Calculated properties

Q: What does r2SCAN+rVV10 give for La$_2$Y (space group No. 139) (no spin)?
A: The cell volume per atom is 35.2 Å^3/atom.